Simulation summary

## hexagonal CuPtNb (P6̄m2, No. 187)
r²SCAN results
ħω_p (intraband, unscreened): 6.18 eV
minimum Drude plasma frequency over polarization directions: 5.67 eV
energy of the lowest plasmon mode: 13.23 eV
solar-weighted absorptance of an optically thick sample: 40 %
luminous transmittance of a 10 nm thick film: 20 %
hyperbolic window width: 0.00 eV

## triclinic Pu₂AcCs₂O₇ (P1, No. 1)
r²SCAN results
mean atomic volume: 19 Å^3/atom

## triclinic C₃₂H₃₂N₂O₂ (P1̄, No. 2)
HSE results
calculated minimum direct band gap: 2.03 eV
calculated band gap with SOC: 1.98 eV

## monoclinic NiCa₃Si₃ (C2/m, No. 12)
r²SCAN results
L* (CIELAB colour): 71
CIELAB red-green coordinate a*: 0.00
b* (CIELAB color): -1
CIELAB chroma: 1

## orthorhombic TiCs₂OF₄ (Cmcm, No. 63)
r²SCAN results
energy above hull (E_hull): 18 meV atom⁻¹
energy of cohesion: 4.88 eV per atom
ρ: 4.02 g/cm^3

## tetragonal InMg₂Cs₂Cl₇ (I4/mmm, No. 139)
r2SCAN+rVV10 results
zz component of the Cs electric-field-gradient tensor in its principal axis system: 0.133 ×10²¹ V/m²
EFG asymmetry (Cs): 0.00
magnitude of e²qQ/h at the Cs site: 0.011 MHz
highest Cs NQR frequency: 0.002 MHz
zz component of the Mg electric-field-gradient tensor in its principal axis system: -0.46 ×10²¹ V/m²
EFG asymmetry (Mg): 0.00

## tetragonal Ga₂AuZr₂ (P4/mbm, No. 127)
r²SCAN results
reflectivity (450 nm): 48 %
reflectivity (550 nm): 48 %
reflectivity (633 nm): 50 %
reflectivity (650 nm): 51 %

## paracelsian (Al₂BaSi₂O₈)
r²SCAN results
nearest-neighbour Si–O distance: 1.61 Å
nearest-neighbour Al–O distance: 1.72 Å
nearest-neighbour Ba–O distance: 2.74 Å